{"compound": "Ta2NbRu", "space_group": "P4/mmm", "system": "ε_biax = -1.5% in the (100) plane", "method": "OFR2", "electronic DOS in a window of about ±0.2 eV centered on the Fermi energy [states/eV per atom]": 0.503, "⟨v_F⟩ [10⁵ m/s]": 5.510, "strain energy per atom [meV/atom]": 8.647, "mean biaxial stress (tension positive) [GPa]": -5.408}
{"compound": "1T-tantalum disulfide", "space_group": "P-3m1", "method": "SCAN+rVV10", "electronic DOS in a window of about ±0.2 eV centered on the Fermi energy [states/eV per atom]": 0.487, "⟨v_F⟩ [10⁵ m/s]": 5.479}
{"compound": "AgSb3S6", "space_group": "P-1", "system": "on the lattice of AgBi3S6", "method": "DFT-PBEsol", "electronic DOS in a window of about ±0.2 eV centered on the Fermi energy [states/eV per atom]": 0.315}
{"compound": "Al4P3As", "space_group": "R-3m", "method": "hybrid DFT (HSE06)", "electronic DOS in a window of about ±0.2 eV centered on the Fermi energy [states/eV per atom]": 0.193}